According to HSEsol, CuScSe2 (P3m1) has a net magnetic moment of 0.00 μB/atom. According to r2SCAN+rVV10, Ag₂IrCl₆ (#148) has a net magnetic moment of 0.11 μB/atom. At the r²SCAN level, Mn₂Co₄GaSb (#123) shows a net magnetic moment of 1.27 μB/atom. According to r²SCAN, FeSb₂ (#140) has a net magnetic moment of 0.88 μB/atom. According to r²SCAN, Fe₃Sc₂Ga₃Se₁₂ (#173) (remark: the magnetic order is undecided) has a net magnetic moment of 0.25 μB/atom. At the PBE level, defect chalcopyrite ZnGa2S4 (I-4) shows a net magnetic moment of 0.00 μB/atom. At the r²SCAN level, Ba₃FeO₅ (#140) shows a net magnetic moment of 0.00 μB/atom. At the r²SCAN level, Li₂LuPd (#216) shows a net magnetic moment of 0.00 μB/atom. At the r²SCAN level, ZrSiS (P4/nmm) shows a net magnetic moment of 0.00 μB/atom. At the r²SCAN level, Pb₂OF₄ (#15) shows a net magnetic moment of 0.00 μB/atom. At the PBE level, RhPt₄Ga₃ (#55) shows a net magnetic moment of 0.00 μB/atom. At the r2SCAN+D4 level, LuCuSe₂ (#14) shows a net magnetic moment of 0.00 μB/atom.